Formula, Symmetry, Method, E_form [eV/atom], experiment
Sr8Sb4SeS, I-4, r2SCAN+rVV10, -1.6, -
Bi3CdGe3As5O24, P3, HSE, -1.4, -
SbAsO4, C2/c, r2SCAN+rVV10, -1.3, -
SiO2, P42/nmc, r²SCAN, -2.9, SiO2 (α-tridymite): formation enthalpy = -909.06 kJ/mol (298 K)
MnFeN2, P-4m2, r²SCAN, -0.3, -
Cu3GeS4, Pmn21, r2SCAN+rVV10, -0.4, -
ScNaSe2, R-3m, HSE, -1.8, -
Mn3GeO8, Pm, HSE, -1.6, -